Calculated properties

Within r²SCAN+rVV10, CLaO [No. 12] is found to have a ρ of 5.43 g/cc, a signed distance to the hull of all other phases (positive above) of 49 meV per atom and a cohesive energy of 7.08 eV/atom. Within DFT-r2SCAN, Al<sub>5</sub>C<sub>5</sub>Y<sub>2</sub> [No. 160] is found to have a ρ of 4.04 g/cc, a signed distance to the hull of all other phases (positive above) of 92 meV per atom, a cohesive energy of 5.71 eV/atom and a DOS(E<sub>F</sub>) of 0.22 per eV per atom. Pb2GaF7 [P-1] was studied in DFT-r2SCAN, where its ρ equals 7.21 g/cc and its cohesive energy equals 4.18 eV/atom. Ag<sub>3</sub>Mg<sub>2</sub>O<sub>6</sub>Ta [No. 182] was studied in DFT-r2SCAN, where its ρ equals 6.99 g/cc, its signed distance to the hull of all other phases (positive above) equals -27 meV per atom and its cohesive energy equals 5.10 eV/atom.